First-principles data

According to r2SCAN, BaIrZnIn₂ (P4/mmm) has a bulk resistivity times mean free path along the axis where the product is largest of 25.4 ×10⁻¹⁶ Ω m² and a current spin polarisation P of 10 %.